First-principles data

O/Ru(0001) at +0.5% strain by BEEF-vdW (Quantum ESPRESSO, free layers: 2, k points: 12, layers: 4) → differential E_ad of O (θ from 1/2 to 1 ML) -1.61 eV
B substituting for Si on the film side of the interface between Si and amorphous Ti0.50Si0.50 (sample 1, site 8, coordinated by 7 Ti and 1 Si) by r2SCAN (VASP, relaxed) → E_seg relative to the bulk -0.57 eV, shift in the Schottky barrier for electrons 0.056 eV, volume increase due to the dopant -6.39 Å³